DFT results

| Formula | Space group | Case | Theory | Remark | Result |
|---|---|---|---|---|---|
| SnO | - | sheet, +2.4% biaxial strain in its plane | rSCAN | - | conduction band minimum below the vacuum level 2.48 eV |
| CdHg2Te3 | Imm2, #44 | - | B3LYP | - | theoretical smallest direct gap 0.773 eV |
| InGa3Te4 | P3m1 | - | PBE+D3(BJ) | doubtful: the gap is so narrow that the bands may be inverted | conduction-band effective mass 0.35 m₀ |
| GeHfO4 | P312, #149 | - | DFT-r2SCAN | doubtful | orientationally averaged effective hole mass (harmonic average) 2.847 m₀ |